Computed values

gas-phase dissociative ionization e⁻ + Fe(CO)4(SMe2) → Fe(CO)3(SMe2) + CO⁺ + 2 e⁻ by ωB97M-V//ωB97X-D3(BJ) (remark: not checked against measurements; the double hybrid and the other functionals disagree; a ground state's spin is unsure) => thermodynamic threshold energy at 0 K 15.33 eV
elementary step CH3CH2OH* → CH3CH2O* + H* on F-covered Ir(111) with 11.6 preadsorbed F atoms per nm², cell cross-section 1.03 nm^2 by harmonic transition-state theory on RPBE//rev-vdW-DF2 => log10(kf/s⁻¹) at 200 °C -0.1, log10(kf/s⁻¹) at 300 °C 2.3, log10(kf/s⁻¹) at 400 °C 3.9, common logarithm of the rate constant of the back reaction in s⁻¹ per site, at 300 °C and unit coverages 6.6
hydroxylated (101) surface of α-cristobalite SiO2, 4.9 OH nm⁻², all single silanols, reaction O-H* + Ni(acac)2 → O-Ni(acac)* + Hacac (first ligand exchange), periodic surface cell, 1.63 nm² by HSE06-D3(BJ)//r2SCAN+rVV10 (remark: r2SCAN+rVV10 missed its lab check on barriers; a spin crossing wasn't calculated) => overall energy barrier including desorption (largest rise from any state to a later one) 1.17 eV
H_i in low-density a-InGaZnO4 (ρ = 5.53 g/cm³), simulation cell of 168 atoms, sample ID 2 by HSE06 (remark: a learned potential made the glass; not checked against measurements; the RPA puts such levels lower in energy) => position of the (+1/-1) defect level below the bottom of the conduction band (energetically most favourable site for each charge, hydride centres only at -1) -0.88 eV, energy of the conduction band minimum relative to the (+1/-1) transition level, between each charge state's most favourable site -0.58 eV
Cl atom adsorbed on Mo(110) at a Cl precoverage of 8.0 nm⁻², cell cross-section 1.12 nm^2 by rev-vdW-DF2 (remark: the layer rearranges into a higher form than its reference, and a lower one may exist) => Bader net charge Q_ads -0.55 e, adsorbate-induced work function change 0.04 eV, top harmonic vibrational frequency of the adsorbed species 235 cm⁻¹
amorphous InGaZnO_x (In/Ga/Zn molar ratio 2/1/1), 20 non-hydroxyl O atoms (those within 4 Å of the defect) at an O vacancy holding two H (charge +2; as one H on metal and a hydroxyl; the missing O was bonded to 1 In, 1 Ga and 2 Zn; nearest metals In at 1.8 Å, Zn at 2.0 Å, Zn at 2.2 Å, Ga at 2.4 Å and Zn at 3.6 Å) by r²SCAN (remark: not checked against measurements; a learned potential made the glass; without the cell's charged background, about 0.2 eV higher per unit of positive charge) => average O 1s XPS binding-energy shift (initial-state approximation, referenced to the same atoms without the defect) 0.17 eV
a single Al adatom on monolayer MoS2 by r2SCAN+rVV10 => nearest-neighbour distance to S at the saddle point for the most facile hop 2.50 angstrom, adatom height at the transition state of the easiest hop, relative to the clean surface's outermost atom 1.82 angstrom, Bader partial charge at the lowest-barrier hop's transition state 1.00 e, unsigned Hirshfeld spin moment of the adatom in the transition state for the easiest hop 0.03 μB
amorphous In-Ga-Zn oxide (In:Ga:Zn = 2:2:1), In atom (neighbours O at 2.10, 2.12, 2.13 and 2.19 Å; H at 1.81 Å; nearest metal Zn at 3.11 Å; 1.81 Å from the defect) at interstitial H (charge -1; as H on metal; nearest metals In at 1.8 Å, Ga at 1.9 Å, Zn at 3.3 Å, In at 3.4 Å and In at 3.4 Å) by LAK on r2SCAN geometries (remark: such values missed their lab check, which had only other elements; a learned potential made the glass; usually not the lowest form at this charge; includes a lasting rearrangement of the glass; the sign means little, as η is near 1) => ¹¹⁵In quadrupolar coupling constant C_Q -66 MHz, EFG asymmetry parameter η 0.99
the gas-phase dissociative electron attachment e⁻ + TiCpH2 → TiH2 + Cp⁻ by ωB97M-V//ωB97X-D3(BJ) (remark: not checked against measurements; unsure, as CCSD(T) disagrees) => thermodynamic threshold energy at 0 K 2.26 eV
amorphous Si3N4 with 4.3 NH2 and 4.3 NH per nm², reaction N-H* + Hf(NMe2)4 → N-Hf(NMe2)3* + HNMe2 (Hf(NMe2)4 = tetrakis(dimethylamido)hafnium) at a full inhibitor layer of 2,2,6,6-tetramethyl-3,5-heptanedione (enol) (bound by Hthd + NH2* → C11H19O2* + NH3; 1.7 per nm²), less one molecule per cell,, 1.16 nm² cell, gas at 10 Pa by transition-state theory on HSE06-D3(BJ)//r2SCAN+rVV10 (remark: not checked against measurements; its edge-sharing tetrahedra may be unusually reactive; one patch of a glass that a learned potential made; the reference layer relaxed to a lower form; the slab has a lower form; with estimated vibrations) => Arrhenius activation energy of the reaction from the adsorbed state at 250 °C 1.10 eV, decadic logarithm of the rate coefficient in s⁻¹ for reaction out of the adsorbed state at 250 °C -3.1, common logarithm of the rate coefficient for the reverse process (per second) at 250 °C 3.2, log10 of the reaction probability per surface collision at 250 °C -12.4
overlayer of CH3CH(CH2)CH3 on Al-terminated RuAl(100), cell cross-section 1.07 nm^2 by rev-vdW-DF2 (remark: at best metastable in rev-vdW-DF2; a forced packing, past saturation) => work function Φ at 7.4 nm⁻² 4.25 eV, Bader net charge per adsorbed species (mean) at 7.4/nm² -0.74 e
the aqueous cleavage of the Si-O bond of Si(OH)3-OH by acetic acid, 3 further explicit waters, etchant at 1 mol/L, associative path by ωB97M-V/C-PCM//B3LYP-D4 (remark: this method missed its lab check) => effective activation Gibbs energy at 25 °C (maximum rise above the lowest preceding minimum, reactants included) 68.1 kJ/mol, log10 of the Eyring rate constant per bond (s⁻¹) at 25 °C and 1 M etchant 0.9
F atom adsorbed on the Si-terminated (112) surface of tetragonal WSi2 by rev-vdW-DF2 => minimum bond length from adsorbed-species fluorine to surface silicon 1.63 angstrom
amorphous Al2O3 with 7.2 OH per 100 Å² of surface, reaction C4H11O3Si* + H* → C4H10 + H2O3Si* at a full inhibitor layer of butyltrihydroxysilane (bound by Si(nBu)(OH)3 + OH* → SiC4H11O3* + H2O; 3.6 per nm²), simulation cell cross-section 1.11 nm² by transition-state theory on HSE06-D3(BJ)//r2SCAN+rVV10 (remark: r2SCAN+rVV10 missed its lab check on layers' densities and losses; a higher saddle may lie on the way; one patch of a glass that a learned potential made; the slab has a lower form) => Arrhenius Ea,fwd at 250 °C 2.01 eV, log10 of the forward rate constant in s⁻¹ at 250 °C -6.7, common logarithm of the rate coefficient for the reverse process (per second) at 250 °C -11.1
LaCl3(10-10), reaction La(CH3)3* → La vacancy + La(CH3)3(g) at a top La atom (originally bonded to 8 Cl), 1.96 nm^2 surface supercell by RPBE//r2SCAN+rVV10 (remark: not checked against measurements) => etch product desorption energy 1.15 eV
yttrium-doped tetragonal ZrO2 (space group P42/nmc) with Y on 6.25% of its cation sites and compensating vacancies on 1.56% of its O sites, +2% biaxial strain relative to the polar phase's (001) plane, lowest-energy orientation for this phase, one Zr30Y2O63 SQS cell by r2SCAN+rVV10 (remark: not checked against measurements; the tetragonal cell is distorted, and is tetragonal only on average) => mean high-frequency relative permittivity 4.84